Computed values

Fm-3m Ir2P(110) on Pbca ZnAs(010)
functional: r2SCAN+rVV10 with HSE06 band edges
remark: this method failed a lab check: a barrier's change between two metals on one substrate
n-SBH: 0.95 eV
p-SBH: -0.04 eV